Computed values

1. RbCo₅S₈ (C2/m, No. 12): DFT (r2SCAN) m_h* at 10° from [101̄] 0.76 m0, m_h* along b 2.9 m0, m_h* at 30° from [101] 9.4 m0
2. MnF₆ (P1̄, No. 2): r2SCAN+U+rVV10 effective mass of holes at 20° to the ac-plane normal 3.4 m0, hole effective mass m_h* at 6° from [100] 6.8 m0, hole effective mass at 4 degrees from the direction perpendicular to the ab plane 9.3 m0
3. Na₂ZrBr₆ (R3̄, No. 148): r2SCAN+rVV10 effective hole mass parallel to the ab plane 2.7 m0, effective mass of holes in the c direction 0.58 m0
4. LiAtO₃ (P6₃, No. 173): DFT (r2SCAN) effective hole mass parallel to the ab plane 3.3 m0, effective mass of holes in the c direction 5.1 m0
5. VO₂(R): r2SCAN+U effective hole mass parallel to the ab plane 5.6 m0, effective mass of holes in the c direction 1.6 m0
6. Cs₂PbCo₃F₁₂ (P1̄, No. 2): r2SCAN+U m_h* at 2° from [101] 3.5 m0, m_h* at 5° from [101̄] 25 m0
7. Ca3CdSe4 (P4/mmm): r2SCAN+rVV10 effective hole mass parallel to the ab plane 0.34 m0
8. Ag₃(AsF₆)Br₂ (C2/m, No. 12): DFT (r2SCAN) hole effective mass at 7 degrees from the direction perpendicular to the ab plane 0.89 m0, m_h* along b 0.98 m0, hole effective mass m_h* at 7° from [100] 2.7 m0
9. CaZrTi2O7 (C2/c): DFT (r2SCAN) m_h* along b 2.2 m0, m_h* at 10° from [101̄] 2.6 m0, m_h* at 15° from [101] 6.4 m0
10. CsEuTe₃O₈ (P1̄, No. 2): DFT (r2SCAN) m_h* at 11° from [101̄] 4.7 m0, effective mass of holes at 15° to the ac-plane normal 7.4 m0, hole effective mass m_h* at 20° from [100] 11 m0
11. NaSrAs (P6̄2m, No. 189): r2SCAN+rVV10 effective hole mass parallel to the ab plane 1.6 m0, effective mass of holes in the c direction 0.21 m0
12. BaLaCuS₃ (Pnma, No. 62): DFT (r2SCAN) m_h* along b 1.6 m0, m_h* (∥ a) 2.1 m0, effective mass of holes in the c direction 10 m0
13. K₂ZrGe₂O₇ (C2/c, No. 15): DFT (r2SCAN) hole effective mass m_h* at 2° from [100] 2.8 m0, m_h* along b 6.0 m0, hole effective mass at 2 degrees from the direction perpendicular to the ab plane 13 m0
14. CuP₂TeO₈ (P2₁/m, No. 11): DFT (r2SCAN) m_h* along b 1.7 m0, hole effective mass at 9 degrees from the direction perpendicular to the ab plane 11 m0, hole effective mass m_h* at 9° from [100] 21 m0
15. NiCo₂O₆ (Cmce, No. 64): r2SCAN+U+rVV10 effective mass of holes in the c direction 1.3 m0, m_h* along b 1.4 m0, m_h* (∥ a) 5.2 m0
16. C₁₅H₁₂CrN₂O₂S₂ (P1̄, No. 2): r2SCAN+rVV10 hole effective mass m_h* at 14° from [100] 39 m0
17. C₄N₂S₂BrCl (Pnma, No. 62): r2SCAN+rVV10 m_h* along b 2.4 m0, effective mass of holes in the c direction 2.5 m0, m_h* (∥ a) 3.1 m0
18. αII-VO(PO₄): r2SCAN+rVV10 effective hole mass parallel to the ab plane 1.7 m0, effective mass of holes in the c direction 5.1 m0
19. La2TiVN5 (Cmc21): DFT (r2SCAN) effective mass of holes in the c direction 0.72 m0, m_h* (∥ a) 1.1 m0, m_h* along b 1.2 m0
20. Ba₃TeO₆ (R3̄, No. 148): DFT (r2SCAN) effective hole mass parallel to the ab plane 2.9 m0, effective mass of holes in the c direction 3.0 m0
21. Th(SeO₃)(SeO₄) (P2₁/c, No. 14): DFT (r2SCAN) hole effective mass perpendicular to the bc plane 10 m0, effective mass of holes in the c direction 13 m0, m_h* along b 15 m0
22. CsAtBr4 (C2/c): r2SCAN+rVV10 hole effective mass at 5 degrees from the direction perpendicular to the ab plane 2.1 m0, hole effective mass m_h* at 5° from [100] 4.2 m0, m_h* along b 5.4 m0
23. CaAs₄ (P4₁2₁2, No. 92): r2SCAN+rVV10 effective hole mass parallel to the ab plane 1.9 m0, effective mass of holes in the c direction 3.6 m0
24. Na₂Sr₃CeO₆ (C2/m, No. 12): DFT (r2SCAN) m_h* at 8° from [101̄] 1.4 m0, m_h* at 8° from [101] 3.7 m0, m_h* along b 5.3 m0